Simulation summary

- monoclinic cesium cerium plutonium telluride (Cs3CePu2Te6) (C2/m): r2SCAN+rVV10 shifted to the HSE06 gap computed onset–gap separation (E_onset − E_gap) 0.72 eV, direct absorption onset at α = 10 μm⁻¹ 3.13 eV, direct optical absorption coefficient α at λ = 589 nm 0.13 per μm, theoretical maximum power conversion efficiency of a 0.5 μm thick solar cell from direct absorption 12.5 %
- monoclinic barium bismuth sulfide (Ba2Bi2S5) (C2/m): r2SCAN+rVV10 shifted to the HSE06 gap computed onset–gap separation (E_onset − E_gap) 0.17 eV, direct absorption onset at α = 10 μm⁻¹ 2.28 eV, direct optical absorption coefficient α at λ = 589 nm 0.36 per μm, theoretical maximum power conversion efficiency of a 0.5 μm thick solar cell from direct absorption 18.3 %
- rhombohedral sodium plutonium sulfide (NaPuS2) (R-3m): r2SCAN shifted to the HSE06 gap computed onset–gap separation (E_onset − E_gap) 0.71 eV, direct absorption onset at α = 10 μm⁻¹ 2.58 eV, direct optical absorption coefficient α at λ = 589 nm 0.00 per μm, theoretical maximum power conversion efficiency of a 0.5 μm thick solar cell from direct absorption 10.1 %
- monoclinic TiNb3O2Cl7 (C2/c): r2SCAN+U shifted to the HSE06 gap computed onset–gap separation (E_onset − E_gap) 0.16 eV, direct absorption onset at α = 10 μm⁻¹ 2.82 eV, direct optical absorption coefficient α at λ = 589 nm 1.7 per μm, theoretical maximum power conversion efficiency of a 0.5 μm thick solar cell from direct absorption 17.9 %
- Cs3PaTe4 (Cmmm): r2SCAN+rVV10 shifted to the HSE06 gap computed onset–gap separation (E_onset − E_gap) 0.30 eV, direct absorption onset at α = 10 μm⁻¹ 2.26 eV, direct optical absorption coefficient α at λ = 589 nm 6.3 per μm, theoretical maximum power conversion efficiency of a 0.5 μm thick solar cell from direct absorption 21.9 %
- triclinic nickel chromium oxide (NiCrO3) (P-1): r2SCAN+U shifted to the HSE06 gap computed onset–gap separation (E_onset − E_gap) 0.08 eV, direct absorption onset at α = 10 μm⁻¹ 2.13 eV, theoretical maximum power conversion efficiency of a 0.5 μm thick solar cell from direct absorption 20.1 %
- CuRuF6 (P-1): r2SCAN shifted to the HSE06 gap computed onset–gap separation (E_onset − E_gap) 0.03 eV, direct absorption onset at α = 10 μm⁻¹ 2.60 eV, direct optical absorption coefficient α at λ = 589 nm 0.00 per μm, theoretical maximum power conversion efficiency of a 0.5 μm thick solar cell from direct absorption 11.4 %
- hexagonal ZnIn2S4 (P-3m1): r2SCAN+rVV10 shifted to the HSE06 gap computed onset–gap separation (E_onset − E_gap) 0.22 eV, direct absorption onset at α = 10 μm⁻¹ 3.18 eV, direct optical absorption coefficient α at λ = 589 nm 1.3 per μm, theoretical maximum power conversion efficiency of a 0.5 μm thick solar cell from direct absorption 21.4 %
- monoclinic zinc palladium scandium oxide (ZnPdScO4) (C2/c): r2SCAN shifted to the HSE06 gap computed onset–gap separation (E_onset − E_gap) 0.54 eV, direct absorption onset at α = 10 μm⁻¹ 2.33 eV, direct optical absorption coefficient α at λ = 589 nm 0.00 per μm, theoretical maximum power conversion efficiency of a 0.5 μm thick solar cell from direct absorption 13.4 %
- orthorhombic ScPoI (Pmmn): r2SCAN shifted to the HSE06 gap+SOC computed onset–gap separation (E_onset − E_gap) 0.56 eV, direct absorption onset at α = 10 μm⁻¹ 1.66 eV, direct optical absorption coefficient α at λ = 589 nm 29 per μm, theoretical maximum power conversion efficiency of a 0.5 μm thick solar cell from direct absorption 11.2 %
- orthorhombic potassium sodium sulfide (KNaS3) (Cmc21): r2SCAN+rVV10 shifted to the HSE06 gap computed onset–gap separation (E_onset − E_gap) 0.13 eV, direct absorption onset at α = 10 μm⁻¹ 3.29 eV, direct optical absorption coefficient α at λ = 589 nm 0.00 per μm, theoretical maximum power conversion efficiency of a 0.5 μm thick solar cell from direct absorption 12.0 %
- Hg2SnBr2 (R-3m): r2SCAN+rVV10 shifted to the HSE06 gap computed onset–gap separation (E_onset − E_gap) 0.15 eV, direct absorption onset at α = 10 μm⁻¹ 2.28 eV, direct optical absorption coefficient α at λ = 589 nm 2.0 per μm, theoretical maximum power conversion efficiency of a 0.5 μm thick solar cell from direct absorption 26.7 %
- monoclinic Cs2IrO2F4 (C2/m): r2SCAN shifted to the HSE06 gap computed onset–gap separation (E_onset − E_gap) 0.02 eV, direct absorption onset at α = 10 μm⁻¹ 2.75 eV, direct optical absorption coefficient α at λ = 589 nm 1.8 per μm, theoretical maximum power conversion efficiency of a 0.5 μm thick solar cell from direct absorption 8.1 %
- RbMg4Sb3 (P4/mmm): r2SCAN+rVV10 shifted to the HSE06 gap computed onset–gap separation (E_onset − E_gap) 1.08 eV, direct absorption onset at α = 10 μm⁻¹ 2.81 eV, direct optical absorption coefficient α at λ = 589 nm 0.72 per μm, theoretical maximum power conversion efficiency of a 0.5 μm thick solar cell from direct absorption 13.5 %
- tetragonal barium calcium silicide (BaCaSi) (P4/nmm): r2SCAN shifted to the HSE06 gap computed onset–gap separation (E_onset − E_gap) 0.01 eV, direct absorption onset at α = 10 μm⁻¹ 1.59 eV, direct optical absorption coefficient α at λ = 589 nm 38 per μm, theoretical maximum power conversion efficiency of a 0.5 μm thick solar cell from direct absorption 12.6 %
- triclinic C12H13N3O4S (P-1): r2SCAN+rVV10 shifted to the HSE06 gap computed onset–gap separation (E_onset − E_gap) 0.10 eV, direct absorption onset at α = 10 μm⁻¹ 3.85 eV, direct optical absorption coefficient α at λ = 589 nm 0.00 per μm, theoretical maximum power conversion efficiency of a 0.5 μm thick solar cell from direct absorption 11.2 %
- monoclinic barium antimonide (Ba2Sb3) (P21/c): r2SCAN+rVV10 shifted to the HSE06 gap computed onset–gap separation (E_onset − E_gap) 0.22 eV, direct absorption onset at α = 10 μm⁻¹ 1.08 eV, direct optical absorption coefficient α at λ = 589 nm 38 per μm, theoretical maximum power conversion efficiency of a 0.5 μm thick solar cell from direct absorption 20.1 %
- tetragonal rubidium palladium uranium sulfide (Rb2Pd4U6S17) (P4/mnc): r2SCAN shifted to the HSE06 gap computed onset–gap separation (E_onset − E_gap) 0.11 eV, direct absorption onset at α = 10 μm⁻¹ 2.09 eV, direct optical absorption coefficient α at λ = 589 nm 12 per μm, theoretical maximum power conversion efficiency of a 0.5 μm thick solar cell from direct absorption 25.5 %
- monoclinic PdSiSe3 (C2/m): r2SCAN+rVV10 shifted to the HSE06 gap computed onset–gap separation (E_onset − E_gap) 0.28 eV, direct absorption onset at α = 10 μm⁻¹ 2.37 eV, direct optical absorption coefficient α at λ = 589 nm 0.76 per μm, theoretical maximum power conversion efficiency of a 0.5 μm thick solar cell from direct absorption 16.9 %
- tetragonal Ba3Sc2O5Te (P4/mmm): r2SCAN shifted to the HSE06 gap computed onset–gap separation (E_onset − E_gap) 0.32 eV, direct absorption onset at α = 10 μm⁻¹ 4.21 eV, direct optical absorption coefficient α at λ = 589 nm 0.00 per μm, theoretical maximum power conversion efficiency of a 0.5 μm thick solar cell from direct absorption 4.7 %
- monoclinic tungsten fluoride (WF5) (C2/c): r2SCAN+U+rVV10 shifted to the HSE06 gap computed onset–gap separation (E_onset − E_gap) 1.00 eV, direct absorption onset at α = 10 μm⁻¹ 5.53 eV, direct optical absorption coefficient α at λ = 589 nm 0.55 per μm, theoretical maximum power conversion efficiency of a 0.5 μm thick solar cell from direct absorption 8.1 %
- trigonal Rb3MnGe2Br9 (P-3m1): r2SCAN+U+rVV10 shifted to the HSE06 gap computed onset–gap separation (E_onset − E_gap) 0.16 eV, direct absorption onset at α = 10 μm⁻¹ 2.97 eV, direct optical absorption coefficient α at λ = 589 nm 0.00 per μm, theoretical maximum power conversion efficiency of a 0.5 μm thick solar cell from direct absorption 10.4 %
- trigonal silver bismuth selenide (AgBiSe2) (P-3m1): r2SCAN+rVV10 shifted to the HSE06 gap computed onset–gap separation (E_onset − E_gap) 0.55 eV, direct absorption onset at α = 10 μm⁻¹ 1.76 eV, direct optical absorption coefficient α at λ = 589 nm 49 per μm, theoretical maximum power conversion efficiency of a 0.5 μm thick solar cell from direct absorption 16.4 %
- triclinic SeICl (P1): r2SCAN+rVV10 shifted to the HSE06 gap computed onset–gap separation (E_onset − E_gap) 0.13 eV, direct absorption onset at α = 10 μm⁻¹ 2.61 eV, direct optical absorption coefficient α at λ = 589 nm 4.6 per μm, theoretical maximum power conversion efficiency of a 0.5 μm thick solar cell from direct absorption 23.0 %